O$_6$Se$_2$Sn (P$\bar{3}$, #147) | r2SCAN+U+rVV10 | formation energy -1.2 eV/atom
Al$_7$F$_{30}$H$_{12}$LiN$_3$NaSn (P1, #1) | HSE06 | calculated band gap 7.2 eV
B$_4$In$_3$ (P$\bar{3}$m1, #164) | PBEsol | volume 15 Å³/atom
CoAu2Te5 (P-1) | r2SCAN+rVV10 | density 8.66 g/cm³ | energy above competing phases 25 meV/atom | cohesive energy 3.24 eV/atom | states at Fermi level 0.23 per eV per atom
Al$_5$Gd$_3$O$_{12}$ (P$\bar{3}$m1, #164) | r2SCAN | net magnetic moment 0.0 μB/atom
Cu2Fe3CrO8 (P2221) | r2SCAN | shear modulus 62 GPa | Young's modulus 169 GPa
CaFe$_2$O$_6$Te (Cmc2$_1$, #36) | r2SCAN+U | density 4.87 g/cm³
LaSc3InN5 (Cm) | r2SCAN | formation energy -1.5 eV/atom
Zn2Os2O7 (I4122) | r2SCAN | net magnetic moment 0.0 μB/atom
BrCl$_3$Sb (P1, #1) | optB86b-vdW | binding energy of chains 153 meV/Å | free chain's energy above the lowest solid 229 meV/Å
Ni3Pd6Te (C2/m) | r2SCAN | bulk modulus 162 GPa
O$_3$Ru$_2$ (C2/c, #15) | r2SCAN | volume 10 Å³/atom